Task: estimate the DFT-r2SCAN result for SrBiBS4 (space group C2/m).
Answer: volume 23.8 Å³/atom

Q: What does SevenNet-0 (machine-learned potential) give for HgBe4Se2Te3 (space group R3m)?
A: The elastic constant C44 is 8.91 GPa, the Poisson's ratio (Hill average) is 0.400, the longitudinal speed of sound in a polycrystal is 3.605 km/s, the transverse speed of sound in a polycrystal is 1.473 km/s and the elastic Debye temperature is 175.3 K.

Task: estimate the DFT (LDA) result for AlZn2AuTe4 (space group I-42m).
Answer: mean electron effective mass 0.05 m_e

Task: estimate the DFT-r2SCAN result for Al3GaN3P (space group Amm2) (uniaxial strain ε = -0.5% along [010]).
Answer: volume 12.7 Å³/atom

Q: What does SevenNet-0+D3(BJ) (machine-learned potential) give for In2AlP2As (space group Cm)?
A: The volume is 24.5 Å³/atom.

Task: estimate the DFT-PBEsol result for HfSnO4 (space group I-4m2).
Answer: lowest optical phonon at the zone centre (negative if imaginary) 125.6 cm⁻¹, mean lattice thermal conductivity at 300 K 18.53 W/(m K), lattice thermal conductivity across the c axis at 300 K 22.57 W/(m K) and mean lattice thermal conductivity at 300 K with a single isotope of each element 18.75 W/(m K)

Q: What does Hartree-Fock+SOC give for SnHg2SiAs4 (space group I-4) (under biaxial strain of -1% in the (001) plane)?
A: The energy relative to the unstrained cell is 1.973 meV/atom and the mean in-plane stress, positive in tension is -1.147 GPa.

Q: What does BEEF-vdW give for PbGe3 (space group Cmcm)?
A: The calculated band gap is 0.00 eV.